First-principles data

NbCu2 [I4/mmm] was studied in BEEF-vdW, where its c13 equals 115.6 GPa, its c33 equals 176.2 GPa, its c44 equals 91.49 GPa, its ν (Hill average) equals 0.341, its longitudinal sound velocity v_l (polycrystalline) equals 4.925 km s⁻¹ and its transverse elastic wave velocity in the polycrystal equals 2.420 km s⁻¹.
rhombohedral Sb2Sc3 [R-3m, no. 166] (lattice parameters set to Sc3Bi2 values) was studied in DFT (PBEsol), where its electronic DOS in a window of about ±0.2 eV centered on the Fermi energy equals 1.012 states/eV per atom.